Q: What does r²SCAN give for an In atom (bonded to 5 O; to 6 O without the defect; 2.38 Å from the defect) at an O vacancy holding one H (charge +1; as H on metal; the missing O was bonded to 3 In and 1 Zn; nearest metals Zn at 1.8 Å, In at 2.1 Å, In at 2.4 Å, In at 2.5 Å and Ga at 3.6 Å) in amorphous InGaZnO4 (remark: such values missed their lab check, which had only other elements; a learned potential made the glass)?
A: The nuclear quadrupole interaction constant C_Q(¹¹⁵In) is 271 MHz and the electric-field-gradient (EFG) asymmetry η is 0.35.